- 4H-silicon carbide, silicon divacancy (v(Si)–v(Si)), on the quasi-cubic site of Si and the quasi-cubic site of Si, net spin 2 μB at charge 0 and 3 μB at charge -1: HISS (remark: the same atoms are lower as another defect; the spin is unsure; may be a broken-symmetry spin state; from an extrapolated curve; such barriers missed their lab check, and real ones can be far lower) hole capture barrier E_b (classical, CCD, initial charge state q = -1) 1.90 eV
- gaseous YI3⁺, doublet, cation of: yttrium triiodide: ωB97X-D3(BJ) center-to-ligand d_min(Y–I) 2.679 Å, max. central atom-ligand distance d(Y-I) 2.801 Å, smallest ∠(I–Y–I) 70 °, θ_max(I–Y–I) 115 °
- cyclo[C(C(C)(CH3))CCC(CH)CHCH](ads) → cyclo[C(C(C)(CH3))CCC(C)CHCH](ads) + H(ads) on Ru(0001): optB88-vdW//rev-vdW-DF2 (remark: not checked against measurements) reaction energy with each species adsorbed separately -0.01 eV
- zirconium disilicide (ZrSi2) in Cmcm, no. 63, chlorine substituting for silicon (Cl(Si)), the 4c Si site whose nearest neighbor is Si at 2.60 Å: DFT-r2SCAN (remark: not checked against measurements) relative formation energy of Cl (most stable site = 0) under extreme Zr-rich conditions, at which a native defect forms at no energy cost 0.00 eV, relative formation energy of Cl (most stable site = 0) under extreme Si-rich conditions, at which a native defect forms at no energy cost 0.00 eV, E_f − E_f,min for Cl sites at mid-range chemical potentials 0.00 eV
- P21/c monoclinic phase of HfO2 with Gd dopants at 12.5% of cation sites and charge-neutralizing O vacancies at 3.12% of sites, stress-free, one quasi-random Hf28Gd4O62 cell: DFT-PBEsol mean static relative permittivity at constant strain 18.3, lowest principal static κ at fixed strain 15.7, middle eigenvalue of the static dielectric tensor at fixed strain 18.7, ε_max^S (static, largest principal value) 20.4
- gas-phase reaction Ru(EtCp)Me(CO)2 + NH3 → Ru(EtCp)(NH2)(CO)2 + CH4: transition-state theory on r2SCAN-D4//PBE0-D3(BJ) (remark: not checked against measurements; the barrier from the reactants' complex may be much higher) log10 of the rate per molecule in s⁻¹ at a co-reactant partial pressure of 100 Pa and 200 °C -19.7, log10 of the rate per molecule in s⁻¹ at a co-reactant partial pressure of 100 Pa and 300 °C -15.8, log10 of the rate per molecule in s⁻¹ at a co-reactant partial pressure of 100 Pa and 400 °C -13.0
- cleavage of the Si–N bond of the silicon nitride cluster model Si(NHSiH3)3-NH2 by HCl in aqueous solution, 3 further explicit waters, etchant at 1 mol/L, its parts already together, associative path: PBE0-D3(BJ)/SMD//B3LYP-D4 (remark: this method missed its lab check; the change with temperature is unreliable; ωB97M-V's Si-N barriers are far below those from measured etch rates) per-bond log10 TST rate (rate in s⁻¹) for 1 M preassociated etchant at T = 80 °C 3.2
- InGaZnO4 (amorphous, low density, 5.53 g/cm³), Ga atom (bonded to 5 O; 3.78 Å from the defect) at interstitial H (charge -1; as H on metal; nearest metals In at 1.9 Å, In at 2.3 Å, Ga at 3.2 Å, In at 3.2 Å and In at 3.3 Å): LAK on r2SCAN geometries (remark: such values missed their lab check; a learned potential made the glass; usually not the lowest form at this charge; the sign means little, as η is near 1) ⁷¹Ga quadrupolar coupling constant C_Q 6.4 MHz
- excess oxygen atom in a-Ru70Ta30, in one cell, at the highest saddle of the easiest endless path, with nearby atoms Ta 1.96, Ta 1.97, Ru 2.12 Å away: DFT-r2SCAN (remark: a learned potential made the glass) imaginary vibrational frequency of O in the fixed host (lowest of three modes) 165 cm⁻¹, partial-Hessian vibrational frequency (only the O atom displaced, middle of three modes) 306 cm^-1, ν_max of the three O modes (host fixed) 725 cm^-1
- the reaction MoBr4(g) + 2 CH3CH(CH3)OH(g) → Mo(s) + 2 CH3C(CH3)O(g) + 4 HBr(g): rev-vdW-DF2 (remark: this method missed its lab check, putting depositions too far uphill) ΔE_rxn (electronic) 2.29 eV, Δ_rG at 200 °C, p_i = 1 bar for every gas -0.24 eV, Δ_rG at 300 °C, p_i = 1 bar for every gas -0.66 eV, Δ_rG at 400 °C, p_i = 1 bar for every gas -1.08 eV
- CsCl-type ruthenium aluminide: DFT-HSE06 (remark: not checked against measurements; this method has a lower state, which isn't used) G/A (ballistic) across (001) 1.22 ×10¹⁵ S/m², G/A (ballistic) across (110) 1.31 ×10¹⁵ S/m², G/A (ballistic) across (111) 1.34 ×10¹⁵ S/m², average Sharvin conductance per unit area over all plane orientations 1.29 ×10¹⁵ S/m²
- α-cristobalite SiO2(101) with 4.9 single silanols per nm², etch step (*O)2GeF2 + H2O(g) → (*O)GeF2(OH) + *OH (H2O breaking the Ge-O back bond; once the site has reacted with 1 HF; Ge in place of the reacting Si atom), 1.63 nm² cell: transition-state theory on rev-vdW-DF2//r2SCAN+rVV10 (remark: r2SCAN+rVV10 missed its lab check on barriers) log₁₀ of the barrier-crossing rate (s⁻¹ per free site) from the gas phase at 25 °C and 1 Torr -0.4, log₁₀ of the barrier-crossing rate (s⁻¹ per free site) from the gas phase at 250 °C and 1 Torr 0.2, log₁₀ of the barrier-crossing rate (s⁻¹ per free site) from the gas phase at 600 °C and 1 Torr 0.7, log10(k/s⁻¹) for barrier crossing from the adsorbed state at 25 °C 4.2, log10(k/s⁻¹) for barrier crossing from the adsorbed state at 250 °C 7.8, log10(k/s⁻¹) for barrier crossing from the adsorbed state at 600 °C 9.7
- hydrogen-terminated Ge(110) surface, reaction SiCl2(g) + H* → SiHCl2* (insertion in a surface bond) at a surface Ge atom, 1.36 nm² cell: HSE06-D3(BJ)//r2SCAN+rVV10 (remark: not checked against measurements) activation barrier from the adsorbed state 0.68 eV, apparent barrier referenced to separated reactants -0.08 eV, reverse reaction barrier 2.13 eV
- glassy In2O3, O atom (bonded to 4 In at 2.18 to 2.33 Å) (the higher in coupling of 2 such), defect-free, quenched sample 1: r2SCAN with semicore states (remark: such values missed their lab check; a learned potential made the glass) electric quadrupole coupling constant C_Q of the O-17 nucleus -1.21 MHz
- amorphous In-Ga-Zn oxide (In:Ga:Zn = 3:1:2), In atom (bonded to 5 O; 2.87 Å from the defect) at an O vacancy holding two H (charge +2; as one H on metal and a hydroxyl; the missing O was bonded to 1 In, 1 Ga and 2 Zn; nearest metals Zn at 1.7 Å, Ga at 2.0 Å, Zn at 2.1 Å, In at 3.0 Å and Ga at 3.4 Å): DFT-r2SCAN (remark: not checked against measurements; a learned potential made the glass; includes a lasting rearrangement of the glass; without the cell's charged background, about 0.2 eV higher per unit of positive charge; with the core hole its sign may differ) initial-state contribution to the In 1s binding energy shift from the average over In atoms in the defect-free film 0.27 eV, initial-state chemical shift of the In 1s XPS binding energy from the same atom's defect-free value 0.17 eV
- third transition state in the aqueous cleavage of the Ga-As bond of Ga(OH)2(H2O)-AsH2 (a cluster model of GaAs) by acetic acid, 3 further explicit waters, etchant at 1 mol/L, a path on which the metal first binds the new group; at this point: Ga-As breaks: B3LYP-D4/C-PCM length of the Ga–As bond to the leaving group 3.193 Å, unsigned wavenumber of the imaginary mode 34 cm^-1